First-principles data

SrTa2O6 (Pnma), Na substituting for Sr, 1 in 4 | r²SCAN | total magnetic moment per cell 1 μ_B | max. atomic spin moment ms 0.146 μ_B
Ga2Au2Y (I4/mmm), (100) face, t_film = 6.0 Å | rMS-RPBEl (remark: doubtful: it includes the strain energy of another functional's geometry) | specific surface energy 1.16 J m-2
CoS2Cl2 (C2/m) | HISS | calculated Eg (direct) 2.075 eV
LiMgWPd9 (I4/mmm) | GGA-PBEsol | formation enthalpy -0.28 eV/atom
Sn3Ge7Si2 (Cm), neutral vacant germanium site (Va_Ge) (site 2 of 7), 36-atom simulation cell, with respect to the elemental phases | MS0 (remark: doubtful: it includes the strain energy of another functional's geometry) | E_form 1.83 eV
Nb (Cccm), (001) surface, 7.2 Å film | HSE | N(E) within ~0.2 eV of EF 1.173 states/eV per atom
NaBGeO4 (I-4), (100) face, t_film = 12.1 Å | LAK | calculated Eg (direct) 2.883 eV
Cu2Au8Mn (C2/m) | AM05 (remark: doubtful: it includes the strain energy of another functional's geometry) | formation enthalpy -0.01 eV/atom